DFT results

formula  symmetry  method  result
Hf2Sn  Cmmm  DFT (r2SCAN)  ⟨q_Bader⟩(Hf) 0.69 e; ⟨q_Bader⟩(Sn) -1.38 e
monoclinic HgCr5Se8  C2/m  DFT (r2SCAN)  ⟨q_Bader⟩(Hg) 0.10 e; ⟨q_Bader⟩(Cr) 1.23 e; ⟨q_Bader⟩(Se) -0.78 e
monoclinic Pb4O(BO3)(PO4)  P2_1/c  DFT (r2SCAN)  ⟨q_Bader⟩(Pb) 1.41 e; ⟨q_Bader⟩(B) 2.40 e; ⟨q_Bader⟩(P) 3.84 e; ⟨q_Bader⟩(O) -1.49 e
cubic TaNb6Sb  Pm-3  DFT (r2SCAN)  ⟨q_Bader⟩(Ta) -0.30 e; ⟨q_Bader⟩(Nb) 0.25 e; ⟨q_Bader⟩(Sb) -1.20 e